DFT results

MACE-MPA-0+D3(BJ) (machine-learned potential) predicts that C₂HCl₅ (Pnma, #62) has an average volume per atom of 21.7 Å³ per atom.
HSE06 hybrid DFT gives Al₂B₃As₃Sb₂ (Imm2, #44) (+3% uniaxial strain parallel to [010]) a calculated energy gap of 0.00 eV.
PET-OMat-S (machine-learned potential) predicts that In2Al6As7P (P3m1) has an average volume per atom of 24.6 Å³ per atom.
DFT-LDA predicts that MoNbN₂ (P6̄m2, #187) has an electronic DOS in a window of about ±0.2 eV centered on the Fermi energy of 0.453 states/eV per atom and a mean carrier speed at the Fermi energy of 4.847 10⁵ m/s.